Simulation summary

| formula | system | theory | remark | Zr 3d EB(defective) − EB(pristine) in the initial-state picture for an atom 2.6 Å from the defect centre [eV] | Zr 3d EB(defective) − EB(pristine) in the initial-state picture for an atom 3.1 Å from the defect centre [eV] | Zr 3d EB(defective) − EB(pristine) in the initial-state picture for an atom 3.2 Å from the defect centre [eV] |
|---|---|---|---|---|---|---|
| monoclinic zirconia | Hf-on-Zr substitution paired with an O interstitial (Hf_Zr–O_i), charge state +2 | r2SCAN | such values missed their lab check, which had only other elements | 0.41 | 0.64 | 0.52 |